First-principles data

| Formula | Symmetry | Theory | Result |
|---|---|---|---|
| TlSrPuCl6 | P-31c | HSE06 | calculated min. direct gap 3.63 eV |
| trigonal EuB₁₂H₁₂ | P31c, #159 | HSE06 | calculated min. direct gap 4.66 eV |
| Cs2SrCdSb2 | Pmc21 | HSE06 | calculated min. direct gap 0.93 eV; calculated SOC-corrected band gap 0.77 eV; calculated direct band gap with SOC 0.77 eV |
| triclinic C₁₇H₁₇NO₂S | P1̄, #2 | r2SCAN+rVV10 | calculated min. direct gap 3.15 eV |